With LDA, we obtain for Ga substituting for Cu in L10 AuCu (space group P4/mmm) (1 in 16) (remark: doubtful: it includes the strain energy of another functional's geometry) a substitution energy E_sub of -0.66 eV.
With r2SCAN+rVV10, we obtain for a neutral nickel-site vacancy (VNi) in F5NiSc (space group C2/c) (28-atom simulation cell, with respect to the elemental phases) (remark: not the ground state; doubtful: the run may have ended in a false, metastable or unconverged electronic or spin state) a formation enthalpy of 6.35 eV.
Calculations on substitutional copper on the palladium site (CuPd) (12-fold site) in GeInPd5 (space group P4/mmm) (on 1 of 20 sublattice sites) with MACE-MPA-0 (machine-learned potential) yield a substitution energy E_sub of 0.51 eV.
Calculations on Al3Ni (space group Pmmm) with r²SCAN yield a DOS within ~0.4 eV of EF of 0.375 states/eV per atom.
With r²SCAN, we obtain for MoNi3Pt3 (space group P6_3/m) a DOS within ~0.4 eV of EF of 0.939 states/eV per atom.
With PET-OMat-S (machine-learned potential), we obtain for neutral arsenic on the aluminum site (AsAl) (site 5 of 5) in ordered AlAs0.6Sb0.4 (space group R3m) (40-atom simulation cell, with respect to the elemental phases) a formation enthalpy of 1.66 eV.
With r²SCAN, we obtain for neutral germanium on the nickel site (GeNi) in Ge4Hf2Ni4Ti (space group Immm) (calculated in a cell of 33 atoms) a DOS within ~0.4 eV of EF of 0.463 states/eV per atom.
Calculations on Mg15Mn (space group P-6m2) with PBEsol+DMFT yield a maximum long-time d-shell magnetic moment in the paramagnetic phase of 3.248 μB and a largest unscreened (instantaneous) d-shell local moment of 3.368 μB.
Calculations on the (100) face of AlAs4In4P (space group I-4m2) (slab thickness = 6.3 Å) with HSE06 yield a theoretical band-gap energy of 0.94 eV.
Calculations on As2Pd8Sn (space group P-1) with r2SCAN+D3(BJ)-ATM yield a DOS within ~0.4 eV of EF of 0.375 states/eV per atom.
With MVS, we obtain for the (10-10) face of BiCY3 (space group P6_3/mmc) (slab thickness = 11.7 Å) an electron work function of 3.53 eV.
With WC, we obtain for the (010) face of AlAsGaSb (space group Pmm2) (slab thickness = 18.8 Å) an E_vac − E_CBM of 4.02 eV.